DFT results

The band of the antisymmetric deformation of CH3 bonded to Si (10 modes per cell) at the reacting site after the step O-H* + SiMe3(NMe2) → O-SiMe3* + HNMe2 on α-cristobalite SiO2(101) with a trimethylsiloxy grafting density of 2.4 nm⁻² and 2.4 OH groups per nm² (slab model with a cell area of 1.6 nm²) was studied in r²SCAN+rVV10 (remark: such values missed their lab check in r2SCAN+rVV10; one of several forms of this termination; the product may have lower forms), where its harmonic wavenumber (intensity-weighted mean) equals 1444 cm-1 and its harmonic wavenumber with D in place of H equals 1041 cm-1.